First-principles data

tetragonal Zr2Si2TeSe in P4mm, No. 99, ε_biax = +2% in the (110) plane by DFT-PBEsol → calculated band gap 0.00 eV